First-principles data

Q: What does PBEsol give for Nb substituting for Ta in Ta3Zn2N (P4132) (1 in 12)?
A: The substitution energy is -0.13 eV.

Q: What does PBEsol give for Zn_Ni in Nb2PtNi (P4/mmm) (substituted fraction x = 1/8)?
A: The substitution energy is 0.22 eV.

Task: estimate the PET-OMat-S (machine-learned potential) result for Hf_Ta in Ta2V3Rh (P63/mmc) (substituted fraction x = 1/12).
Answer: substitution energy -0.27 eV

Q: What does r2SCAN+SOC give for Si_As (next to 6 Hf) in Hf3ZrBi2As2 (P3m1) (substituted fraction x = 1/8) (remark: doubtful: it includes the strain energy of another functional's geometry)?
A: The substitution energy is 0.67 eV.

Q: What does rev-vdW-DF2 give for Hg_Al (site 1 of 2) in Ga3Al2N4P (Cm) (substituted fraction x = 1/6) (remark: doubtful: it includes the strain energy of another functional's geometry)?
A: The substitution energy is 4.81 eV.

Task: estimate the r2SCAN-L result for B substituting for C in V4SnC2Se (P-6m2) (1 in 8) (remark: doubtful: it includes the strain energy of another functional's geometry).
Answer: substitution energy 0.29 eV

Q: What does HSE06 give for Sc_Ta in TaCo2Cu (P4/mmm) (substituted fraction x = 1/8)?
A: The substitution energy is -0.32 eV.

Task: estimate the r2SCAN+SOC result for N_C (next to 3 Nb and 2 Ta) in ordered Ta0.5Nb0.5C (P-6m2) (substituted fraction x = 1/16).
Answer: substitution energy -1.08 eV